Computed values

freestanding (110)-oriented monoclinic Hf0.5Zr0.5O2 (P21/c) thin film with a thickness of 8 cation layers, alternating Hf/Zr layers, 1 substitution(s) of 2 F for one O per 38 Å² cell on each side / PBEsol on r²SCAN+rVV10 geometries (remark: not checked against measurements) / surface energy (mean of both faces, relative to the crystal and free HF and H2O at 0 K): 0.36 J m-2 / total energy referenced to the monoclinic (P21/c) bulk crystal and isolated HF and H2O at T = 0 K: 106.4 meV per cation / ΔE_bulk of the parent phase relative to the m-phase (P21/c): 0.1 meV per cation / reaction energy relative to the bare film per O replaced by 2 F, consuming HF and releasing H2O (negative if favorable): -2.608 eV / magnitude of the vacuum potential step across the slab: 0.04 eV
amorphous In-Ga oxide (In:Ga = 3:1), In atom (bonded to 6 O; 3.32 Å from the defect) at interstitial H (charge +1; as a hydroxyl; nearest metals Ga at 2.4 Å, In at 2.5 Å, Ga at 2.5 Å, In at 2.6 Å and In at 3.3 Å) / LAK on r²SCAN geometries (remark: such values missed their lab check, which had only other elements; a learned potential made the glass; the sign means little, as η is near 1) / ¹¹⁵In quadrupolar coupling constant C_Q: 139 MHz
the gas-phase ion-pair formation e⁻ + BBr3(PMe3) → BBr3⁻ + PMe3⁺ + e⁻ / r²SCAN-D4//ωB97X-D3(BJ) (remark: not checked against measurements) / minimum energy thermochemically required for the reaction at 0 K: 8.02 eV
an isolated pair of neutral C and Hg atoms, lowest electronic state found, relative to the separate atoms / scalar-relativistic ωB97M-V (remark: not checked against measurements) / pair interaction energy at an interatomic distance of 1.1 Å: 33.92 eV / pair interaction energy at an interatomic distance of 1.2 Å: 21.03 eV / pair interaction energy at an interatomic distance of 1.3 Å: 12.86 eV / pair interaction energy at an interatomic distance of 1.4 Å: 7.660 eV / pair interaction energy at an interatomic distance of 1.5 Å: 4.365 eV / pair interaction energy at an interatomic distance of 1.6 Å: 2.295 eV